DFT results

a-InGaZnO (In:Ga:Zn = 2:2:1), H atom (neighbours Ga at 1.78 Å (which has 5 O), In at 2.02 Å (5 O); nearest O at 2.44 and 2.45 Å) at interstitial H (charge -1; as H on metal; nearest metals Ga at 1.8 Å, In at 2.0 Å, In at 2.7 Å, In at 3.0 Å and Ga at 3.0 Å)
functional: LAK on r2SCAN geometries
remark: such values missed their lab check, which had only other elements; a learned potential made the glass; usually not the lowest form at this charge; the sign means little, as η is near 1
C_Q (e²qQ/h) of ²H: 0.035 MHz
asymmetry parameter of the nuclear quadrupole interaction: 1

a-InGaZnO (In:Ga:Zn = 10:1:1), H atom (neighbours In at 1.90 Å (which has 4 O), In at 2.12 Å (5 O); nearest O at 2.78 and 2.99 Å) at an O vacancy holding one H (charge +1; as H on metal; the missing O was bonded to 3 In; nearest metals In at 2.1 Å, In at 2.2 Å, In at 2.3 Å, In at 3.5 Å and In at 3.8 Å)
functional: r²SCAN
remark: such values missed their lab check, which had only other elements; a learned potential made the glass
C_Q (e²qQ/h) of ²H: 0.043 MHz
asymmetry parameter of the nuclear quadrupole interaction: 0.35

a-InGaZnO₄ at a low density of 5.53 g/cm³, H atom (of a hydroxyl; nearest O at 0.981 and 1.74 Å; its O has Zn at 1.97 Å (which has 4 O), In at 2.19 Å (5 O), In at 2.43 Å (4 O)) at interstitial H (charge -1; as a hydroxyl; nearest metals Zn at 2.4 Å, In at 2.5 Å, In at 2.5 Å, In at 2.6 Å and Ga at 2.9 Å)
functional: r²SCAN
remark: such values missed their lab check, which had only other elements; a learned potential made the glass; it may ionize in a larger cell; metals trap two of the electrons, and in HSE06 such forms are almost never as stable as charge +1
C_Q (e²qQ/h) of ²H: 0.241 MHz
asymmetry parameter of the nuclear quadrupole interaction: 0.09

amorphous indium-zinc oxide (1:1 In:Zn), H atom (of a hydroxyl; nearest O at 1.031 and 1.49 Å; its O has Zn at 1.96 Å (which has 4 O), Zn at 2.03 Å (5 O), Zn at 2.04 Å (4 O)) at interstitial H (charge -1; as a hydroxyl; nearest metals Zn at 2.5 Å, Zn at 2.6 Å, Zn at 2.7 Å, In at 2.8 Å and Zn at 3.0 Å)
functional: HSE06 on r2SCAN geometries
remark: such values missed their lab check, which had only other elements; a learned potential made the glass; it may ionize in a larger cell; metals trap two of the electrons, and in HSE06 such forms are almost never as stable as charge +1; includes a lasting rearrangement of the glass
C_Q (e²qQ/h) of ²H: 0.130 MHz
asymmetry parameter of the nuclear quadrupole interaction: 0.05

a-InGaZnO (In:Ga:Zn = 3:1:2), H atom (of a hydroxyl; nearest O at 0.981 and 1.88 Å; its O has In at 2.16 Å (which has 6 O), In at 2.17 Å (6 O), Zn at 2.25 Å (5 O)) at interstitial H (charge -1; as a hydroxyl; nearest metals Zn at 2.2 Å, In at 2.5 Å, In at 2.7 Å, Ga at 3.3 Å and Ga at 3.3 Å)
functional: LAK on r2SCAN geometries
remark: such values missed their lab check, which had only other elements; a learned potential made the glass; the structure isn't a minimum in HSE06; it may ionize in a larger cell; metals trap two of the electrons, and in HSE06 such forms are almost never as stable as charge +1; includes a lasting rearrangement of the glass
C_Q (e²qQ/h) of ²H: 0.244 MHz
asymmetry parameter of the nuclear quadrupole interaction: 0.09

amorphous In-Ga-Zn oxide (In:Ga:Zn = 2:1:1), H atom (of a hydroxyl; nearest O at 0.973 and 2.26 Å; its O has Ga at 1.95 Å (which has 5 O), Ga at 1.99 Å (6 O), Zn at 2.38 Å (5 O)) at an O vacancy holding two H (charge +2; as one H on metal and a hydroxyl; the missing O was bonded to 4 In; nearest metals In at 2.0 Å, In at 2.3 Å, In at 2.4 Å, In at 2.7 Å and In at 3.6 Å)
functional: HSE06 on r2SCAN geometries
remark: such values missed their lab check, which had only other elements; a learned potential made the glass
C_Q (e²qQ/h) of ²H: 0.273 MHz
asymmetry parameter of the nuclear quadrupole interaction: 0.04

a-InGaZnO (In:Ga:Zn = 1:3:2), H atom (neighbours In at 1.79 Å (which has 3 O), In at 1.79 Å (5 O); nearest O at 2.36 and 2.54 Å) at an O vacancy holding two H (charge 0; as two H on metals; the missing O was bonded to 2 In, 1 Ga and 1 Zn; nearest metals In at 1.6 Å, Ga at 1.8 Å, Zn at 2.7 Å, In at 3.3 Å and Ga at 3.8 Å)
functional: LAK on r2SCAN geometries
remark: such values missed their lab check, which had only other elements; a learned potential made the glass; the structure isn't a minimum in HSE06; includes a lasting rearrangement of the glass
C_Q (e²qQ/h) of ²H: 0.084 MHz
asymmetry parameter of the nuclear quadrupole interaction: 0.34

a-InGaZnO (In:Ga:Zn = 4:1:1), H atom (neighbours In at 1.87 Å (which has 5 O), In at 2.23 Å (5 O), In at 2.25 Å (4 O); nearest O at 2.52 and 2.59 Å) at an O vacancy holding one H (charge -1; as H on metal; the missing O was bonded to 4 In; nearest metals In at 1.8 Å, In at 2.0 Å, In at 2.6 Å, In at 2.8 Å and In at 3.4 Å)
functional: r²SCAN
remark: such values missed their lab check, which had only other elements; a learned potential made the glass; it may ionize in a larger cell; metals trap two of the electrons, and in HSE06 such forms are almost never as stable as charge +1
C_Q (e²qQ/h) of ²H: 0.029 MHz
asymmetry parameter of the nuclear quadrupole interaction: 0.53

amorphous gallium-zinc oxide (5:1 Ga:Zn), H atom (neighbours Ga at 1.68 Å (which has 4 O), Ga at 1.97 Å (5 O); nearest O at 2.40 and 2.46 Å) at interstitial H (charge -1; as H on metal; nearest metals Ga at 1.7 Å, Ga at 2.0 Å, Ga at 2.5 Å, Zn at 2.9 Å and Ga at 3.1 Å)
functional: r²SCAN
remark: such values missed their lab check, which had only other elements; a learned potential made the glass; usually not the lowest form at this charge
C_Q (e²qQ/h) of ²H: 0.047 MHz
asymmetry parameter of the nuclear quadrupole interaction: 0.60

amorphous In-Ga-Zn oxide (In:Ga:Zn = 1:1:2), H atom (neighbours Zn at 1.71 Å (which has 3 O), In at 1.91 Å (5 O); nearest O at 2.65 and 2.67 Å) at interstitial H (charge -1; as H on metal; nearest metals Zn at 1.7 Å, In at 1.9 Å, Zn at 3.2 Å, Ga at 3.3 Å and Ga at 3.3 Å)
functional: HSE06 on r2SCAN geometries
remark: such values missed their lab check, which had only other elements; a learned potential made the glass; usually not the lowest form at this charge
C_Q (e²qQ/h) of ²H: 0.077 MHz
asymmetry parameter of the nuclear quadrupole interaction: 0.04

amorphous indium-gallium oxide (2:1 In:Ga), H atom (neighbours In at 1.86 Å (which has 6 O), In at 2.11 Å (3 O); nearest O at 2.47 and 2.62 Å) at an O vacancy holding one H (charge -1; as H on metal; the missing O was bonded to 2 In and 1 Ga; nearest metals In at 1.4 Å, In at 1.9 Å, Ga at 2.2 Å, In at 3.4 Å and In at 3.4 Å)
functional: r²SCAN
remark: such values missed their lab check, which had only other elements; a learned potential made the glass; metals trap two of the electrons, and in HSE06 such forms are almost never as stable as charge +1
C_Q (e²qQ/h) of ²H: 0.040 MHz
asymmetry parameter of the nuclear quadrupole interaction: 0.19

a-InGaZnO (In:Ga:Zn = 5:1:3), H atom (neighbours In at 1.84 Å (which has 4 O), In at 1.98 Å (5 O); nearest O at 2.58 and 2.65 Å) at an O vacancy holding one H (charge +1; as H on metal; the missing O was bonded to 2 In, 1 Ga and 1 Zn; nearest metals In at 2.0 Å, In at 2.2 Å, Zn at 2.5 Å, Ga at 2.8 Å and Zn at 3.6 Å)
functional: LAK on r2SCAN geometries
remark: such values missed their lab check, which had only other elements; a learned potential made the glass; the structure isn't a minimum in HSE06
C_Q (e²qQ/h) of ²H: 0.068 MHz
asymmetry parameter of the nuclear quadrupole interaction: 0.07

a-InGaZnO (In:Ga:Zn = 3:2:1), H atom (of a hydroxyl; nearest O at 1.008 and 1.65 Å; its O has Ga at 1.89 Å (which has 3 O), In at 2.13 Å (6 O)) at an O vacancy holding two H (charge +2; as one H on metal and a hydroxyl; the missing O was bonded to 2 In, 1 Ga and 1 Zn; nearest metals Ga at 1.9 Å, Zn at 2.4 Å, In at 2.7 Å, In at 3.0 Å and In at 3.7 Å)
functional: LAK on r2SCAN geometries
remark: such values missed their lab check, which had only other elements; a learned potential made the glass
C_Q (e²qQ/h) of ²H: 0.174 MHz
asymmetry parameter of the nuclear quadrupole interaction: 0.10

amorphous indium-zinc oxide (1:3 In:Zn), H atom (neighbours Zn at 1.72 Å (which has 3 O), Zn at 1.83 Å (4 O); nearest O at 2.46 and 2.48 Å) at interstitial H (charge -1; as H on metal; nearest metals Zn at 1.7 Å, Zn at 1.8 Å, Zn at 2.5 Å, Zn at 2.6 Å and Zn at 3.0 Å)
functional: r²SCAN
remark: such values missed their lab check, which had only other elements; a learned potential made the glass; usually not the lowest form at this charge; includes a lasting rearrangement of the glass; the sign means little, as η is near 1
C_Q (e²qQ/h) of ²H: -0.026 MHz
asymmetry parameter of the nuclear quadrupole interaction: 0.90

a-InGaZnO (In:Ga:Zn = 1:2:1), H atom (neighbours Ga at 1.61 Å (which has 3 O), In at 1.92 Å (4 O); nearest O at 2.56 and 2.60 Å) at an O vacancy holding one H (charge +1; as H on metal; the missing O was bonded to 1 In, 2 Ga and 1 Zn; nearest metals Ga at 1.8 Å, Ga at 2.1 Å, In at 2.2 Å, Zn at 2.4 Å and Zn at 3.6 Å)
functional: HSE06 on r2SCAN geometries
remark: such values missed their lab check, which had only other elements; a learned potential made the glass
C_Q (e²qQ/h) of ²H: 0.080 MHz
asymmetry parameter of the nuclear quadrupole interaction: 0.30

amorphous In-Ga-Zn oxide (In:Ga:Zn = 4:2:3), H atom (of a hydroxyl; nearest O at 1.010 and 1.50 Å; its O has In at 2.08 Å (which has 6 O), In at 2.18 Å (5 O), Zn at 2.27 Å (5 O)) at interstitial H (charge +1; as a hydroxyl; nearest metals Zn at 2.5 Å, Zn at 2.5 Å, In at 2.5 Å, Ga at 2.8 Å and Ga at 2.8 Å)
functional: r²SCAN
remark: such values missed their lab check, which had only other elements; a learned potential made the glass
C_Q (e²qQ/h) of ²H: 0.172 MHz
asymmetry parameter of the nuclear quadrupole interaction: 0.12